## ScRuGe in P-62m, -3.6% biaxial strain in the (0001) plane
DFT (LDA) results
calculated band gap: 0.00 eV

## MgZn5O6 in C222, -1.5% uniaxial strain along [001]
DFT-PBEsol results
mean electron effective mass: 0.18 electron masses

## Sc2Zn2CP2 in P-6m2, -2.4% biaxial strain in the (0001) plane
PW91 results
remark: doubtful: it includes the strain energy of another functional's geometry
energy relative to the unstrained cell: 13.46 meV/atom

## CdZnSSe in P3m1, +3% biaxial strain in the (11-20) plane
MACE-MPA-0 (machine-learned potential) results
energy relative to the unstrained cell: 12.30 meV/atom
mean in-plane stress, positive in tension: 2.581 GPa

## InGa3P4 in R3m, +3% biaxial strain in the (0001) plane, other dimensions held
DFT-PBEsol results
remark: without LO-TO splitting
highest zone-center phonon frequency: 358 cm⁻¹

## TaMo5N6 in C2/m, +2% biaxial strain in the (001) plane
MACE-MPA-0 (machine-learned potential) results
volume: 10.4 Å³ per atom

## HfTiN2 in P4/mmm, -0.8% uniaxial strain along [110]
DFT-r2SCAN results
density of states within about 0.2 eV of the Fermi level: 0.395 states/eV per atom
mean Fermi velocity: 7.648 10⁵ m/s
energy relative to the unstrained cell: 1.445 meV/atom
uniaxial stress, positive in tension: -4.916 GPa

## wurtzite GaN in P63mc
GW (G₀W₀@PBE) results
calculated band gap: 3.12 eV
lab value: band gap = 3.4 eV (2H)